Calculated properties

DFT (PBE) run on Eu₃Pt₄In₂ (C2/c) finished: crystal density = 11.72 g/cm^3, ΔE vs. competing phases = 69 meV/atom, E_coh = 4.45 eV/atom, DOS at the Fermi level = 0.95 per eV per atom
r2SCAN0 run on Rb₂NaBF₆ (Fm3̄m) finished: calculated min. direct gap = 10.49 eV, crystal density = 4.17 g/cm^3, ΔE vs. competing phases = 322 meV/atom
rev-vdW-DF2 run on TlAs4O6Br (P6/mmm) finished: calculated min. direct gap = 3.26 eV
r2SCANh run on CaGaGeH (P3m1) finished: calculated min. direct gap = 1.89 eV, crystal density = 4.37 g/cm^3, ΔE vs. competing phases = -24 meV/atom